Simulation summary

[DFT (PBEsol)] MoSSe, two-dimensional crystal (remark: doubtful): vacuum work function = 4.48 eV
[DFT (PBE)] ordered CdTe0.5Se0.5, two-dimensional crystal: vacuum work function = 4.71 eV
[DFT-LDA] MnS3Si, two-dimensional crystal (remark: doubtful): vacuum work function = 4.53 eV
[DFT (PBEsol)] NbW3S8, sheet, -1.2% uniaxial strain along a shortest lattice vector: vacuum work function = 5.78 eV